Computed values

With r2SCAN+SOC, we obtain for W3MoS8 (P-6m2) (remark: The undoped crystal's own electrons and holes change the coefficient by 10 μV/K or more up to 10¹⁸ per cm³ at 900 K, and the second set's often at heavier doping and lower temperature too. Those values hang on the gap, and on giving electrons and holes the same relaxation time. r2SCAN usually makes a gap too narrow) an intrinsic Seebeck coefficient at 600 K with DOS scattering of 355 μV/K and an intrinsic Seebeck coefficient at 900 K with DOS scattering of 333 μV/K.
Calculations on AgYBaTe₂Se (Cmcm, #63) (at 600 K) with r2SCAN+rVV10 yield an ω at 50% κph accumulation of 32 cm-1 and an ω at 90% κph accumulation of 89 cm-1.